Al₂CoMg₃O₈ [C2/m] by r2SCAN+U → largest atom-resolved magnetic moment 0.98 Bohr magnetons, saturation magnetic polarisation Js 0.00 T, min(E_non-FM) − EFM -1 meV per magnetic atom
Ni₂Pd₃ [P-3m1] by r2SCAN+Gutzwiller → DFT+Gutzwiller mass renormalization 1.38, γ per f.u. (Gutzwiller) 36.6 mJ/(mol K²), √⟨m_z²⟩ on the most magnetic site (DFT+Gutzwiller) 1.24 Bohr magnetons
Ag₃LaSb₂ [P-6m2] by r2SCAN+rVV10 → V/N 23.8 Å³/atom
F₄Fe₃GaO₄ [P1] by r2SCAN+U → calculated density 4.83 g/cm³, decomposition energy (negative if stable) 27 meV/atom
LaNa₃O₁₂Os₂Si₂ [P2₁] by HSE06 hybrid DFT → calculated band gap 2.19 eV
CrO₄Ti [Cc] by HSE06 hybrid DFT → magnetization M 0.33 Bohr magnetons per atom
CuRuZn₂ [Cmcm], (130) slab by r2SCAN meta-GGA → WF 4.66 eV
BCrF₆ [P-1] by r2SCAN+U → magnetization M 0.00 Bohr magnetons per atom
Ga₂InLaO₆ [C2/c] by r2SCAN meta-GGA → calculated density 6.10 g/cm³, decomposition energy (negative if stable) 3 meV/atom, atomization energy per atom 5.39 eV atom⁻¹
GeNb₂O₅ [P-1], without spin polarization by r2SCAN meta-GGA → V/N 15.2 Å³/atom
H₈HfSc₃ [Pm-3m] by r2SCAN, harmonic → lowest zone-center optical phonon frequency from r2SCAN (imaginary modes shown as negative) 175 cm-1, highest Γ-point phonon frequency without LO-TO splitting (r2SCAN) 1379 cm-1, lowest cell-doubling phonon frequency (r2SCAN, negative if imaginary) 106 cm-1, most negative vibrational frequency with the r2SCAN meta-GGA (0 if all frequencies are real) 0 cm-1, highest r2SCAN phonon frequency 1384 cm-1, mean vibrational frequency from the r²SCAN functional 837 cm-1
TiW2O6 [P42/mnm] by r2SCAN+U+rVV10 → calculated density 8.43 g/cm³, decomposition energy (negative if stable) 14 meV/atom
Ag₂F₁₁TaXe [C2/c] by r2SCAN meta-GGA → magnetization M 0.00 Bohr magnetons per atom
Nb₂TaTe₅ [C2/m] by r2SCAN+rVV10 → calculated density 7.81 g/cm³, decomposition energy (negative if stable) 10 meV/atom, atomization energy per atom 4.80 eV atom⁻¹, DOS at EF 0.33 per eV per atom
AlGe5Bi2 [P63/mmc] by r2SCAN+rVV10 → magnetization M 0.00 Bohr magnetons per atom
Ni3Cu3Te [C2/m] by r2SCAN meta-GGA (remark: the magnetic order is undecided) → magnetization M 0.06 Bohr magnetons per atom
CoPt2Te4 [C2/m] by r2SCAN+rVV10 (remark: the magnetic order is undecided) → magnetization M 0.00 Bohr magnetons per atom
Mn₅Nb₂Ti₃ [Amm2] by r2SCAN meta-GGA (remark: the magnetic order is undecided) → magnetization M 0.25 Bohr magnetons per atom
nickel disulfide [Pnnm] by r2SCAN+rVV10 → largest atom-resolved magnetic moment 1.27 Bohr magnetons, saturation magnetic polarisation Js 0.00 T, min(E_non-FM) − EFM -136 meV per magnetic atom; vs experiment: NiS2 (pyrite, Pa-3): ordered moment = 1.2 μB (for Ni, antiferromagnetic moment)
InRu₂Sb₅ [P2₁] by r2SCAN+rVV10 → E_f -0.21 eV atom⁻¹
B₂BeC₂ [Pmmn] by the RPA on formation and cohesion (on r2SCAN's orbitals) → RPA cohesive energy 5.90 eV atom⁻¹, ΔEf^RPA -0.19 eV atom⁻¹
Se₇WZr₂ [P2₁/m] by r2SCAN+rVV10 → E_f -1.09 eV atom⁻¹
pyrite-type germanium dioxide by r2SCAN meta-GGA → calculated density 6.72 g/cm³, decomposition energy (negative if stable) 238 meV/atom, atomization energy per atom 4.77 eV atom⁻¹; vs experiment: GeO2 (amorphous): density = 3.67 g/cm³; GeO2 (phase not stated): cohesive energy = 340.9 kcal/mol (atomization energy per formula unit)
CuInTe₄Zr [P4/nmm] by r2SCAN+rVV10 → calculated density 7.26 g/cm³, decomposition energy (negative if stable) 279 meV/atom, atomization energy per atom 3.62 eV atom⁻¹, DOS at EF 0.53 per eV per atom
Cu₂O₅Ru [P-1] by r2SCAN meta-GGA → V/N 10.2 Å³/atom
CaFe2Ge2 [C2/m], double counting: fixed, bands: r2scan, kelvin: 600 by r2SCAN+DMFT at 600 K with a fixed double counting → minimum of the magnetic-ion character at the VBM and at the CBM (DMFT, 0 if gapless or if the gap is set by a wide band) 0.00 %
Ag₃AsSn₆ [P2₁/m] by r2SCAN meta-GGA → calculated density 6.33 g/cm³, decomposition energy (negative if stable) 60 meV/atom, atomization energy per atom 3.06 eV atom⁻¹, DOS at EF 0.19 per eV per atom
BGaO₅Si [P2₁/c] by r2SCAN meta-GGA → calculated density 3.27 g/cm³, decomposition energy (negative if stable) 80 meV/atom, atomization energy per atom 6.01 eV atom⁻¹
NiO₅SrY₂ [P2₁2₁2₁] by r2SCAN+U → largest atom-resolved magnetic moment 1.61 Bohr magnetons, saturation magnetic polarisation Js 0.00 T, min(E_non-FM) − EFM -3 meV per magnetic atom
As₂Be₂Mn₂Te₁₀Zn₉ [P-4m2] by r2SCAN+rVV10 → E_f -0.47 eV atom⁻¹
As₂HgS₄ [C2], species: O2, start: crystal by r2SCANh (remark: the crystal is unstable) → exothermicity of the O₂ uptake reaction 3.79 eV per molecule
CaFe2O4-type CrNaO₄Ti by r2SCAN+U → modulus of rigidity 94 GPa, Young's modulus (Y) 236 GPa